DFT results

At the HISS level, the (100) surface plane of K2TlPO4 [#44] (8.5 Å thick film) shows an electron affinity of 2.63 eV.

According to r2SCAN, the (11-20) surface plane of ordered In0.8Ga0.2As0.6Sb0.4 [#160] (8.7 Å thick film) has a theoretical smallest direct gap of 1.035 eV.